Calculated properties

Formula, System, Method, Surface energy per unit area [J m⁻²]
scheelite-type HfGeO4, "(101) facet, 8.8-Å-thick slab", hybrid DFT (HSE06), 1.65